AlB5P6 (space group P-6m2)
functional: GFN1-xTB (tight binding)
bulk modulus: 62 GPa